formula, case, method, remark, result
"hydroxylated monoclinic HfO2(-111), with 2.3 terminal OH and 2.3 bridging OH per nm²", "reaction [C6H5N]H* + Hf(NMe2)4 → [C6H5N]Hf(NMe2)3* + HNMe2 (Hf(NMe2)4 = tetrakis(dimethylamido)hafnium) at a full inhibitor layer of aniline (bound by aniline + OH* → C6H6N* + H2O; 4.6 per nm²), less one molecule per cell,, 1.31 nm² cell", r²SCAN+rVV10, "not checked against measurements; from a constrained structure, not a true saddle", energy of the transition state with respect to the separated reactants 3.14 eV; energy barrier with respect to the adsorbed state 3.89 eV
amorphous SiO2 with 4.1 OH per nm², "reaction AlH3(NMe3) → AlH3* + NMe3 (AlH3(NMe3) = trihydrido(trimethylamine)aluminium) at a full inhibitor layer of (dimethylamino)trimethylsilane (bound by SiMe3(NMe2) + H* → SiC3H9* + C2H7N; 2.8 per nm²), 1.45 nm² cell", ωB97M-V//r²SCAN+rVV10, "not checked against measurements; from a constrained structure, not a true saddle; one patch of a glass that a learned potential made; the products lie above the transition state; the slab has a lower form", "energy of the transition state with respect to the separated reactants -0.01 eV; transition-state energy difference between the inhibited and uninhibited surfaces (inhibited − uninhibited, each at its best site) 0.25 eV"
bare Cu(111), "reaction Ru(EtCp)2 → C14H17Ru* + H* (by C-H scission; Ru(EtCp)2 = bis(ethylcyclopentadienyl)ruthenium) at a full inhibitor layer of 1,2,4-triazole (bound by triazole → C2H2N3* + ½ H2; 5.4 per nm²), 1.48 nm² cell", optB88-vdW//r²SCAN+rVV10, "not checked against measurements; a lower path may exist; the inhibitors move aside, over an unknown barrier", "energy of the transition state with respect to the separated reactants 1.26 eV; energy barrier with respect to the adsorbed state 2.34 eV; transition-state energy difference between the inhibited and uninhibited surfaces (inhibited − uninhibited, each at its best site) 1.08 eV"
clean TiC (100) facet, "reaction [C4H9S]* + Ru(tmm)(CO)3 → [C4H9S]Ru(tmm)(CO)2* + CO (Ru(tmm)(CO)3 = tricarbonyl(trimethylenemethane)ruthenium) at a full inhibitor layer of butanethiol (bound by BuSH → C4H9S* + H*; 2.5 per nm²), less one molecule per cell,, cell footprint 1.21 nm²", r²SCAN+rVV10, not checked against measurements, energy of the transition state with respect to the separated reactants 0.17 eV; energy barrier with respect to the adsorbed state 1.79 eV; reaction energy from the separated reactants to the adsorbed products -0.18 eV; E(separated products) − E(separated reactants) 0.67 eV
clean TiN (100) facet, "reaction GaCl3 → GaCl2* + Cl* at a full inhibitor layer of aniline (bound by aniline → C6H6N* + ½ H2; 4.5 per nm²), cell footprint 1.78 nm²", r²SCAN+rVV10, "not checked against measurements; from a constrained structure, not a true saddle; other bonds change too; the top may be a constrained point on the way into the layer", "energy of the transition state with respect to the separated reactants 0.13 eV; transition-state energy difference between the inhibited and uninhibited surfaces (inhibited − uninhibited, each at its best site) 3.18 eV"
a-Al₂O₃ with an OH site density of 7.2 sites/nm², "reaction O-[C6H12BO2]* + MoO2Cl2 → O-MoO2Cl* + [C6H12BO2]Cl at a full inhibitor layer of pinacolborane (bound by HBpin + H* → BC6H12O2* + H2; 2.7 per nm²), cell footprint 1.11 nm²", optB88-vdW//r²SCAN+rVV10, not checked against measurements; an unconfirmed saddle; one patch of a glass that a learned potential made; the slab has a lower form, energy of the transition state with respect to the separated reactants 0.10 eV; energy barrier with respect to the adsorbed state 0.86 eV
bare Ru(0001), "reaction [C6H17N2Si]* + CoCp2 → C5H5* + [C6H17N2Si]Co(C5H5)* (CoCp2 = bis(cyclopentadienyl)cobalt) at a full inhibitor layer of bis(dimethylamino)dimethylsilane (bound by SiMe2(NMe2)2 → SiC6H17N2* + ½ H2; 1.9 per nm²), 1.57 nm² cell", rev-vdW-DF2//r²SCAN+rVV10, "not checked against measurements; from a constrained structure, not a true saddle", energy of the transition state with respect to the separated reactants 2.13 eV; energy barrier with respect to the adsorbed state 2.78 eV
clean W(110), "reaction MoF6 → MoF5* + F* at a full inhibitor layer of ethanol (bound by EtOH → C2H5O* + ½ H2; 6.7 per nm²), less one molecule per cell,, cell footprint 1.48 nm²", r²SCAN+rVV10, "not checked against measurements; from a constrained structure, not a true saddle; the inhibitors move aside, over an unknown barrier; the reference layer relaxed to a lower form; the top may be a constrained point on the way into the layer", "energy of the transition state with respect to the separated reactants -1.25 eV; transition-state energy difference between the inhibited and uninhibited surfaces (inhibited − uninhibited, each at its best site) 2.00 eV"